DFT results

1. CNCl [#59]: r²SCAN+D3, for its lowest face surface energy 0.08 J/m², ionisation energy of the face 8.00 eV